First-principles data

crystal & symmetry & case & theory & remark & result \\
\hline
Rb$_2$Ge$_2$Br$_3$I$_3$ & Cm, No. 8 & on the lattice of Cs2Ge2Br3I3 & DFT (PBEsol) & - & hole mass (harmonic mean over directions) 0.056 m_e \\
high quartz (SiO$_2$) & - & -0.5% uniaxial strain along [0001] & PBE+D3 & doubtful & hole mass (harmonic mean over directions) 2.755 m_e \\
Sr$_2$HfSnO$_6$ & P4/mbm, No. 127 & - & DFT (PBE) & doubtful & hole mass (harmonic mean over directions) 2.240 m_e \\
AlB2N3 & Cmc21 & at 4 GPa & GLLB-SC & - & hole mass (harmonic mean over directions) 0.911 m_e \\
SnGeSi$_2$O$_8$ & P3, No. 143 & - & DFT (PBE) & - & hole mass (harmonic mean over directions) 2.606 m_e \\
GeSiN$_2$O & Cm, No. 8 & -1.5% biaxial strain in the (001) plane & GLLB-SC & doubtful & hole mass (harmonic mean over directions) 7.636 m_e \\
anti-K2NiF4-type Ca$_4$Sb$_2$O & - & - & PBE+D3 & - & hole mass (harmonic mean over directions) 0.267 m_e \\
CdZn4S5 & R3m & +2% uniaxial strain along [0001] & DFT (PBEsol) & - & hole mass (harmonic mean over directions) 0.510 m_e; energy relative to the unstrained cell 2.724 meV/atom; uniaxial stress, positive in tension 2.303 GPa \\
GeHf$_5$N$_8$ & I-4, No. 82 & -1.5% biaxial strain in the (001) plane & DFT (PBE) & - & hole mass (harmonic mean over directions) 1.543 m_e; energy relative to the unstrained cell 2.559 meV/atom; mean in-plane stress, positive in tension -1.626 GPa \\
WMo$_3$S$_3$Te$_5$ & Pm, No. 6 & at 1 GPa & rev-vdW-DF2 & doubtful & hole mass (harmonic mean over directions) 1.994 m_e \\
BaSr$_2$Hf$_3$O$_9$ & P-3m1, No. 164 & on the lattice of BaSr2Ti3O9 & mBJ & - & hole mass (harmonic mean over directions) 1.313 m_e \\
Sr$_2$HfTiO$_6$ & Fm-3m, No. 225 & - & mBJ & - & hole mass (harmonic mean over directions) 1.378 m_e \\
Pb2Si3C5 & R3m & - & DFT (PBE) & - & hole mass (harmonic mean over directions) 0.437 m_e \\
Pb$_2$SnTiO$_6$ & P4/mmm, No. 123 & - & DFT (PBE) & doubtful & hole mass (harmonic mean over directions) 0.507 m_e \\
Zn$_3$InScO$_6$ & R3m, No. 160 & +3% uniaxial strain along [11-20], other dimensions held & r2SCAN meta-GGA & - & hole mass (harmonic mean over directions) 1.338 m_e; energy relative to the unstrained cell 7.960 meV/atom; uniaxial stress, positive in tension 6.815 GPa \\
Rb$_3$NbO$_8$ & I-42m, No. 121 & -1% biaxial strain in the (100) plane & DFT (PBE) & doubtful & hole mass (harmonic mean over directions) 4.535 m_e \\
GeSi$_5$N$_8$ & I-4, No. 82 & -0.8% biaxial strain in the (001) plane & DFT (PBEsol) & doubtful & hole mass (harmonic mean over directions) 1.281 m_e \\
K4ZnP2 & C2221 & +3% biaxial strain in the (001) plane & DFT (PBEsol) & doubtful & hole mass (harmonic mean over directions) 1.381 m_e \\
InAlSb$_2$ & P3m1, No. 156 & +2% uniaxial strain along [11-20] & DFT-LDA & - & hole mass (harmonic mean over directions) 0.088 m_e; energy relative to the unstrained cell 2.717 meV/atom; uniaxial stress, positive in tension 1.391 GPa \\
TaSbO$_5$ & I4mm, No. 107 & - & DFT (PBE) & doubtful & hole mass (harmonic mean over directions) 1.549 m_e \\
Zn2SnSiO6 & R3 & +3% biaxial strain in the (0001) plane & optB88-vdW & - & hole mass (harmonic mean over directions) 3.396 m_e \\
Sn$_2$Ge$_3$SiN$_8$ & Cm, No. 8 & +2.4% uniaxial strain along [001], other dimensions held & DFT (PBEsol) & - & hole mass (harmonic mean over directions) 0.821 m_e; energy relative to the unstrained cell 7.679 meV/atom; uniaxial stress, positive in tension 9.567 GPa \\
ZrSnGeSi3N8 & R3m & +2.4% uniaxial strain along [0001], other dimensions held & DFT (PBEsol) & - & hole mass (harmonic mean over directions) 0.341 m_e; energy relative to the unstrained cell 6.132 meV/atom; uniaxial stress, positive in tension 7.619 GPa \\
Al$_4$Se$_3$S & P3m1, No. 156 & - & DFT-LDA & - & hole mass (harmonic mean over directions) 0.429 m_e \\
CsLuTi2O6 & Amm2 & at 4.5 GPa & mBJ & - & hole mass (harmonic mean over directions) 1.661 m_e \\
NaPF6 & Fm-3m & - & rev-vdW-DF2 & doubtful & hole mass (harmonic mean over directions) 5.907 m_e \\
La$_2$LuAlO$_6$ & C2/m, No. 12 & -3.6% uniaxial strain along [010] & LAK & doubtful & hole mass (harmonic mean over directions) 1.286 m_e \\
2H-MoTe$_2$ & - & -0.75% biaxial strain in the (0001) plane & rev-vdW-DF2 & doubtful & hole mass (harmonic mean over directions) 0.745 m_e \\
Ge$_3$Si$_3$N$_8$ & Imm2, No. 44 & +3% biaxial strain in the (001) plane & DFT (PBE) & - & hole mass (harmonic mean over directions) 0.735 m_e \\
Sn4S3Se5 & Cm & - & DFT-LDA & doubtful: the gap is so narrow that the bands may be inverted & hole mass (harmonic mean over directions) 0.468 m_e \\
AgH2AlCO5 & Imma & - & DFT-LDA & - & hole mass (harmonic mean over directions) 2.671 m_e \\
WMoO4 & P-6m2 & - & DFT (PBEsol) & - & hole mass (harmonic mean over directions) 0.486 m_e \\